{"compound": "AlHf3C2", "space_group": "P-3m1, trigonal", "method": "r²SCAN", "incompressibility [GPa]": 172}
{"compound": "AlZr2N MAX phase", "system": "(10-10) face", "method": "r2SCAN+rVV10", "γ_surf [J/m^2]": 1.8}
{"compound": "Zn4B6O12Te", "space_group": "I-43m", "method": "r²SCAN", "mass density [g/cm3]": 4.61, "formation energy ΔE_cp relative to the most competing phases [meV/atom]": 1, "E_coh [eV per atom]": 5.65}
{"compound": "Ir3Si", "space_group": "Cmcm", "system": "(131) surface", "method": "RPBE", "RPBE-calculated hydrogen adsorption energy ΔE_H* [eV]": -0.79, "E_ads of OH (RPBE) [eV]": -0.53, "difference in adsorption energy (H minus OH) calculated with the RPBE functional [eV]": -0.26}
{"compound": "Mg12Zn7Al2", "space_group": "P-3", "system": "(2-1-11) surface", "method": "r²SCAN", "work function Φ [eV]": 4.0}
{"compound": "Mg3Zn16AlO(OH)20F19", "space_group": "P1", "method": "r²SCAN", "cell volume per atom [A^3/atom]": 9}
{"compound": "Y2O3", "space_group": "R-3c", "system": "ion: Cu, by: interstitial, directions: 1", "method": "HSE06 (on a learned potential's structures, which DFT didn't relax again where its forces were small, with any size correction from that potential's own relaxations, and in HSE06's lattice)", "HSE06 migration barrier of interstitial Cu along the lowest-energy path [eV]": 0.95}
{"compound": "SnY4Na2Se2S6", "space_group": "C2/m, monoclinic", "method": "r²SCAN", "formation energy per atom [eV per atom]": -1.9}